First-principles data

formula; space group; case; functional; mean distance to the nearest neighbour [Å]; distance between the film's outermost nuclei [Å]; shortest distance between two atoms [Å]
Ni3Sn-type Ti3In; -; (0001) face, slab thickness = 7.1 Å; PBEsol; 2.849; 5.033; 2.831
LiDyS2; R-3m, No. 166; (11-20) face, slab thickness = 3.9 Å; PBE; 2.421; 2.059; 2.372